Calculated properties

According to r2SCAN+U, Ra2ScPuO6 (Fm-3m) has a Sc–O nearest-neighbor distance of 2.13 Å, a Pu–O nearest-neighbor distance of 2.15 Å and a Ra–O nearest-neighbor distance of 3.03 Å.

At the DFT (r2SCAN) level, Sr2PtAu3Sn4 (P-4m2) shows an interband contribution to ε2 at 0.5 eV of 60, an interband contribution to ε2 at 0.75 eV of 35, an interband contribution to ε2 at 1 eV of 27, an interband contribution to ε2 at 1.25 eV of 22, an interband contribution to ε2 at 1.5 eV of 16 and an interband contribution to ε2 at 2 eV of 15.

At the r2SCAN+rVV10 level, OsOCl2 (Immm) shows a shear modulus of 42.2 GPa, a Young modulus of 103 GPa, a Poisson's ratio (μ) of 0.22, a crystallographic density Dx of 6.32 g/cm^3, a bulk modulus B of 30.0 GPa and a universal anisotropy of 9.3.

According to DFT (r2SCAN), LiAg2VS4 (I-42m) has a me* of 0.68 m_0.

According to r2SCAN+rVV10, Rb4IBr3 (I4/mmm) has an energy separation between the two highest valence bands of 0.00 eV.

At the DFT (r2SCAN) level, PtCu5Au2 (I4/mmm, no. 139) shows a ρλ product along the least favorable axis of 11.2 ×10⁻¹⁶ Ω m².

At the r2SCAN+rVV10 level, CsCuHfTe3 (P2_1/m, no. 11) shows an average Bader volume of Cs of 38.3 Å³, an average Bader volume of Cu of 15.3 Å³, an average Bader volume of Hf of 14.9 Å³ and an average Bader volume of Te of 41.5 Å³.

According to r2SCAN+rVV10, Ba6In2NF (Fm-3m, no. 225) (remark: metallic, and in good metals electrons carry most of the heat) has a ratio of bulk to shear moduli (K/G) of 2.02, a longitudinal wave speed cL of 3.11 km s⁻¹, a sound velocity vT (shear mode) of 1.70 km s⁻¹, a Debye velocity of 1.89 km s⁻¹, a ΘD of 174 K and a minimum lattice contribution to the thermal conductivity of 0.34 W m-1 K-1.

According to DFT (r2SCAN), MgV4Ru5 (P4/mmm, no. 123) has an absorption cross section per unit volume of a small sphere in water from 400 to 700 nm of 6.8 μm²/μm³ and an absorption cross section per unit volume of a small sphere in water from 700 to 1350 nm of 2.8 μm²/μm³.

According to DFT (r2SCAN), AcInF6 (Fm-3m, no. 225) has an energy separation between the two highest valence bands of 0.00 eV.

According to DFT (r2SCAN), PuZnPO (R-3m, no. 166) has a heat of formation of -1.89 eV per atom.

At the DFT (r2SCAN) level, Rb3V5O14 (P31m, no. 157) shows a me* of 2.20 m_0.